crystal  symmetry  method  result
Na2InCrF8  Cmmm  r2SCAN+U  a-axis hole effective mass 28 m_0
Cs5As2Br2  Cmce  r2SCAN+rVV10  hole mass parallel to the c-axis 35 m_0; m_h* along b 36 m_0
Cs3Eu2I2Br5  I4/mmm  r2SCAN+rVV10  m_h* (ab plane) 15 m_0
KSb(PO₄)₂  R3̄, no. 148  DFT (r2SCAN)  m_h* (ab plane) 5.4 m_0; hole mass parallel to the c-axis 2.2 m_0
MnOSe  Pnma, no. 62  r2SCAN+rVV10  m_h* along b 0.18 m_0; a-axis hole effective mass 35 m_0
Na₂TlNpS₄  P2/m, no. 10  DFT (r2SCAN)  valence-band hole effective mass at an angle of 4° to c 0.48 m_0; m_h* along b 2.1 m_0; hole effective mass at 4° from the a* axis 4.4 m_0
RhPSe  Pca2₁, no. 29  DFT (r2SCAN)  a-axis hole effective mass 0.46 m_0; m_h* along b 0.57 m_0; hole mass parallel to the c-axis 0.65 m_0
lithium peroxide  C2/m, no. 12  DFT (r2SCAN)  hole effective mass m_h* at 14° from the (001) normal 1.4 m_0; m_h* along b 3.0 m_0; m* of holes at 14° from the a-axis 17 m_0
Na₅CrCl₈  Cmmm, no. 65  r2SCAN+U+rVV10  a-axis hole effective mass 7.7 m_0; hole mass parallel to the c-axis 28 m_0; m_h* along b 34 m_0
CsIn(HPO₄)₂  P1̄, no. 2  DFT (r2SCAN)  hole effective mass m_h* at 6° from [010] 7.5 m_0; effective hole mass 14° away from the [11̄1] direction 45 m_0
Ni3OF5  P1  r2SCAN+U  [11̄0] hole mass 3.4 m_0; valence-band hole effective mass at an angle of 14° to c 18 m_0; effective hole mass 20° away from the [110] direction 32 m_0
K3Eu(PO4)2  P21/m  DFT (r2SCAN)  a-axis hole effective mass 7.5 m_0; m_h* along b 10 m_0; m_h* (⊥ ab plane) 19 m_0